Q: What does r2SCAN+U give for KCoPO4·H2O (space group Pc, monoclinic)?
A: The ω_max is 3544 cm^-1, the highest longitudinal-optic mode frequency at the Brillouin zone centre is 3544 cm^-1, the average phonon frequency is 673 cm^-1, the TD derived from the average phonon frequency is 1292 K, the width of the largest phonon bandgap is 1856 cm^-1 and the zero-point vibrational energy is 125.2 meV atom⁻¹.

Task: estimate the DFT (r2SCAN) result for Ba3La2(CO3)5F2 (space group C2/m, monoclinic).
Answer: ω_max 1551 cm^-1, highest longitudinal-optic mode frequency at the Brillouin zone centre 1548 cm^-1, average phonon frequency 497 cm^-1, TD derived from the average phonon frequency 953 K, width of the largest phonon bandgap 326 cm^-1 and zero-point vibrational energy 92.3 meV atom⁻¹

Task: estimate the DFT (r2SCAN) result for LaYCu2O2Se2 (space group P4mm, tetragonal).
Answer: ω_max 571 cm^-1, highest longitudinal-optic mode frequency at the Brillouin zone centre 559 cm^-1, average phonon frequency 195 cm^-1, TD derived from the average phonon frequency 375 K, width of the largest phonon bandgap 65 cm^-1 and zero-point vibrational energy 36.4 meV atom⁻¹

Q: What does r2SCAN+rVV10 give for Tl6SBr4 (space group P4/mnc)?
A: The ω_max is 228 cm^-1, the highest longitudinal-optic mode frequency at the Brillouin zone centre is 221 cm^-1, the average phonon frequency is 69 cm^-1, the TD derived from the average phonon frequency is 132 K, the width of the largest phonon bandgap is 66 cm^-1 and the zero-point vibrational energy is 12.8 meV atom⁻¹.

Q: What does DFT (r2SCAN) give for Ba3Te4O11 (space group P-1, triclinic)?
A: The ω_max is 790 cm^-1, the highest longitudinal-optic mode frequency at the Brillouin zone centre is 790 cm^-1, the average phonon frequency is 289 cm^-1, the TD derived from the average phonon frequency is 553 K, the width of the largest phonon bandgap is 117 cm^-1 and the zero-point vibrational energy is 53.7 meV atom⁻¹.

Task: estimate the DFT (r2SCAN) result for MgCo6P4 (space group P-6m2, hexagonal).
Answer: ω_max 462 cm^-1, average phonon frequency 274 cm^-1, TD derived from the average phonon frequency 525 K, width of the largest phonon bandgap 9 cm^-1, zero-point vibrational energy 50.9 meV atom⁻¹ and specific heat cv at 298 K 0.468 J g⁻¹ K⁻¹

Task: estimate the DFT (r2SCAN) result for RhF4 (space group Fdd2, orthorhombic) (remark: may be too low, without LO-TO splitting).
Answer: ω_max 693 cm^-1

Task: estimate the DFT (r2SCAN) result for TlZn(SO4)Cl (space group P21/c, monoclinic).
Answer: ω_max 1240 cm^-1, highest longitudinal-optic mode frequency at the Brillouin zone centre 1240 cm^-1, average phonon frequency 379 cm^-1, TD derived from the average phonon frequency 728 K, width of the largest phonon bandgap 312 cm^-1 and zero-point vibrational energy 70.5 meV atom⁻¹

Task: estimate the DFT (r2SCAN) result for Dy3Au3Sb4 (space group I-43d, cubic).
Answer: ω_max 174 cm^-1, average phonon frequency 102 cm^-1, TD derived from the average phonon frequency 196 K, width of the largest phonon bandgap 0 cm^-1, zero-point vibrational energy 19.0 meV atom⁻¹ and specific heat cv at 298 K 0.156 J g⁻¹ K⁻¹

Task: estimate the r2SCAN+rVV10 result for Tl2Au2P2Se6 (space group C2/m, monoclinic).
Answer: ω_max 494 cm^-1, average phonon frequency 148 cm^-1, TD derived from the average phonon frequency 283 K, width of the largest phonon bandgap 120 cm^-1, zero-point vibrational energy 27.5 meV atom⁻¹ and specific heat cv at 298 K 0.208 J g⁻¹ K⁻¹

Q: What does r2SCAN+rVV10 give for Hg2SeS (space group I-42d, tetragonal) (remark: may be too low, without LO-TO splitting)?
A: The ω_max is 269 cm^-1.

Q: What does r2SCAN+U give for CaMnF6 (space group R-3, rhombohedral)?
A: The ω_max is 716 cm^-1, the highest longitudinal-optic mode frequency at the Brillouin zone centre is 716 cm^-1, the average phonon frequency is 309 cm^-1, the TD derived from the average phonon frequency is 593 K, the width of the largest phonon bandgap is 138 cm^-1 and the zero-point vibrational energy is 57.5 meV atom⁻¹.